Calculated properties

Ti13Nb2Al3Sb9 (P63/mcm)
functional: DFT (r2SCAN)
shear modulus μ: 72 GPa
elastic modulus: 182 GPa